A freestanding 0.87-nm-diameter nanowire oriented along the [100] direction of Au in Fm$\bar{3}$m (temperature 300 K, axial current flow, 14 atoms in the 1D unit cell) was studied in PBEsol on rescaled r2SCAN geometries (remark: not checked against measurements; partly reconstructed from the ideal cut), where its ballistic conductance equals 7.93 G₀, its ballistic conductance per cross-sectional area equals 1.05 ×10¹⁵ S/m², its ratio to the bulk's ballistic conductance per area equals 1.19 and its ratio to the bulk's conductivity (at the same constant relaxation time) equals 0.979. A free-standing 0.96 nm diameter [0001] nanowire of MoP in P-6m2 (16 atoms per repeat, as Mo8P8, 300 K, current along the wire) was studied in RPBE on rescaled r2SCAN geometries (remark: not checked against measurements; functionals differ widely on its moments), where its ballistic conductance (Fermi level shifted by -0.2 eV) equals 6.23 G₀, its ballistic conductance (Fermi level shifted by -0.1 eV) equals 5.99 G₀, its ballistic conductance (Fermi level shifted by +0.1 eV) equals 3.86 G₀ and its ballistic conductance (Fermi level shifted by +0.2 eV) equals 5.53 G₀.